DFT results

compound, system, method, remark, ground-state Bader charge of Ru [e], "Q_Bader of Ru (final state, incl. core-hole charge) [e]"
bare Ru(0001), "surface Ru atom (bonded to H and 9 Ru, and to S of the adsorbate; 0.1 Å above the adsorbate-free surface's top heavy atom; one of 2 alike) beside reacted H2S (split into S (on Ru) and 2 × H (on Ru)), coverage 0.99 per nm²", r2SCAN on r2SCAN+rVV10 geometries, other products may be lower, 0.14, -0.18